Calculated properties

crystal  system  theory  remark  result
Zn2SnO4 (P4122) with 12.5% Zr substitution for Zn (3.1×10²¹ cm⁻³)  periodic array of neutral dopants, site beside 4 O, at the undoped r2SCAN lattice, lowest competing form, moved to the site beside 6 O, site symmetry 2  r2SCAN  not checked against measurements  relative energy with respect to the preferred configuration with site symmetry 1 0.25 eV; interatomic distance from Zr averaged over its first nearest neighbors (1NN) 2.098 Å; minimum nearest-neighbour distance of Zr 2.018 Å; longest bond length around Zr 2.163 Å; deviation of the zirconium position from the ideal site 0.05 Å
MgZnO2 (Pmc21) with Mo on 12.5% of the Mg sites (2.6×10²¹ cm⁻³)  ordered alloy, periodic array of neutral dopants, at the undoped r2SCAN lattice, second-lowest competing form, site symmetry m  r2SCAN  not checked against measurements  relative energy with respect to the preferred configuration with site symmetry 1 0.14 eV; interatomic distance from Mo averaged over its first nearest neighbors (1NN) 2.114 Å; minimum nearest-neighbour distance of Mo 2.063 Å; longest bond length around Mo 2.261 Å; deviation of the molybdenum position from the ideal site 0.31 Å; spin magnetic moment per dopant atom 3.81 Bohr magnetons